Calculated properties

[non-SCC DFTB (tight binding)] fluorite-type silicon(IV) oxide: energy relative to the P3221 structure = 1596 meV/atom
[WC] alpha-PbO2-type germanium(IV) oxide: energy relative to the P3221 structure = -100.6 meV/atom